{"formula": "cubic diamond (carbon)", "case": "Si(C)–V(C) center, charge 0, spin 1, about D3d symmetry, nucleus: C with 4 C at 1.53 to 1.55 Å, 2.46 Å from the atom with the most spin, mean of 12 alike", "xc": "DFT-HSE06", "isotropic ¹³C hyperfine coupling constant [MHz]": 4.04, "b(¹³C) (where A∥ = a + 2b) [MHz]": 1.39, "spin-up minus spin-down electron count in the atom's Voronoi cell [electrons]": 0.018, "site-projected net spin of s character (PAW sphere) [electrons]": 0.002, "p-projected spin magnetization within the atom's PAW sphere [electrons]": 0.013}
{"formula": "4H-silicon carbide", "case": "F(C)–P(C) center, 4H polytype, charge +1, spin 1/2, on the quasi-cubic site of C and the quasi-cubic site of C, about C1 symmetry, nucleus: C with 4 Si at 1.87 to 1.89 Å, 4.98 Å from the atom with the most spin", "xc": "PBEsol on HSE06 geometries", "isotropic ¹³C hyperfine coupling constant [MHz]": 29.5, "b(¹³C) (where A∥ = a + 2b) [MHz]": 2.47, "spin-up minus spin-down electron count in the atom's Voronoi cell [electrons]": 0.028}
{"formula": "alpha-aluminium oxide", "case": "C(O)–Y(Al) center, charge -1, spin 1/2, about C1 symmetry, nucleus: C with 3 Al at 1.89 to 1.96 Å and 1 Y at 2.20 Å, part of the defect and with the most spin", "xc": "DFT-HSE06", "isotropic ¹³C hyperfine coupling constant [MHz]": 43.2, "b(¹³C) (where A∥ = a + 2b) [MHz]": 66.0, "spin-up minus spin-down electron count in the atom's Voronoi cell [electrons]": 0.756, "site-projected net spin of s character (PAW sphere) [electrons]": 0.019, "p-projected spin magnetization within the atom's PAW sphere [electrons]": 0.371}